At the rVV10 level, Ag2CoI4 (space group P-42m) (spins 120° spiral) shows a mean distance to the nearest neighbour of 2.721 Å.
According to PET-OMAD-S (machine-learned potential), Nb8Au (space group I4/mmm) (+1% biaxial strain in the (001) plane) has an energy relative to the unstrained cell of 1.749 meV/atom and a mean in-plane stress, positive in tension of 1.587 GPa.
According to rev-vdW-DF2, LiH2I (space group P21/m) (+1.5% biaxial strain in the (001) plane) has an energy relative to the unstrained cell of 0.829 meV/atom and a mean in-plane stress, positive in tension of 0.427 GPa.
According to GFN1-xTB (tight binding), orthorhombic InGa₅P₆ (space group Pmm2, no. 25) (remark: without LO-TO splitting) has a highest zone-center phonon of 353 cm-1.
According to r²SCAN, tetragonal Fe₅Co₂Pd (space group I4̄m2, no. 119) (+1.5% biaxial strain in the (001) plane) has a density of states within about 0.2 eV of the Fermi level of 0.703 states/eV per atom, a spin polarisation near the Fermi level of -65.04 % and a largest spin moment on one atom of 2.930 μB.
At the HSE06 level, trigonal MgCu₂Zn₃Si₂ (space group P3m1, no. 156) shows a calculated band gap of 0.00 eV.
At the revTPSS level, orthorhombic lutetium orthotantalate (space group Cmc2₁, no. 36) (remark: doubtful: it includes the strain energy of another functional's geometry) shows a formation energy of -3.12 eV/atom.
According to r2SCAN+rVV10, TaTi2 (space group Fd-3m) has a magnetic moment of 0.69 μB/atom.
At the rev-vdW-DF2 level, 1T-Nb₂CS₂ (at 1 GPa) shows a density of states within about 0.2 eV of the Fermi level of 0.284 states/eV per atom.
According to r2SCANh, triclinic In₅As₂P₂Sb (space group P1, no. 1) (P1 order with 56% unlike pairs) has a calculated band gap of 0.81 eV.
According to r²SCAN, rhombohedral Ga₄B₃As₇ (space group R3m, no. 160) (+1% biaxial strain in the (0001) plane) has a calculated smallest direct gap of 0.369 eV.
At the r²SCAN level, monoclinic cerium(III) vanadate (space group C2/c, no. 15) (on the lattice of CeNbO4) shows a magnetic moment of 0.17 μB/atom.